DFT results

PBEsol run on BaLi2Se2 (I4/mmm) finished: polycrystalline shear modulus in the Voigt-Reuss-Hill approximation = 24.91 GPa, Hill Young's modulus E_H = 62.17 GPa, C11 = 89.31 GPa, C12 = 11.10 GPa, C13 = 24.46 GPa
GFN1-xTB (tight binding) run on SiGe (Pmma), (010)-plane biaxial strain: +3%, cell clamped out of plane finished: ΔE vs. the undeformed cell = 21.00 meV per atom, mean biaxial stress (tension positive) = 4.423 GPa
PBE+D3(BJ) run on Ta2Te3Se (P3m1) finished: density of states at the Fermi level = 0.845 states/eV per atom
PBE+D3(BJ) run on AlBAsSb (R3m) (remark: without LO-TO splitting) finished: highest Γ-point phonon frequency = 597 cm^-1
PET-OMAD-S (machine-learned potential) run on HfZrTiN3 (P-6m2), -1% biaxial strain parallel to (0001) finished: atomic volume = 10.6 Å3/atom
PBE run on HfSiC2 (P3m1), [1-100]–[0001] shear strain: +1.5% finished: lowest optical phonon frequency at Γ (imaginary shown as negative) = 26.50 cm^-1
PET-OMat-S+D3(BJ) (machine-learned potential) run on 1T-HfSe2 (P-3m1), +1% biaxial strain in the (0001) plane, other dimensions held finished: ΔE vs. the undeformed cell = 2.316 meV per atom, mean biaxial stress (tension positive) = 1.465 GPa
PBEsol run on SrZrZn4Sb4 (P2/m) finished: lattice parameter a = 6.903 Å, b-axis length = 4.499 Å, lattice parameter c = 7.781 Å, density = 6.374 g/cc, ⟨d_NN⟩ = 2.735 Å, interaxial angle β in the conventional cell = 90.81 °
PBE run on Ba2ZnBiSb (Ima2), +2.4% biaxial strain parallel to (100) finished: atomic volume = 39.2 Å3/atom
PET-OMat-S (machine-learned potential) run on BaIn (Pm-3m) (remark: without LO-TO splitting) finished: highest Γ-point phonon frequency = 83 cm^-1
PET-MAD-S 1.6 (machine-learned potential) run on LaAuGa3 (I-4m2) finished: polycrystalline shear modulus in the Voigt-Reuss-Hill approximation = 32.95 GPa, Hill Young's modulus E_H = 87.04 GPa, C11 = 130.6 GPa, C12 = 42.11 GPa, C13 = 61.49 GPa, C33 = 141.7 GPa
MACE-MPA-0 (machine-learned potential) run on Lu2TaNbO8 (C2) (remark: without LO-TO splitting) finished: highest Γ-point phonon frequency = 789 cm^-1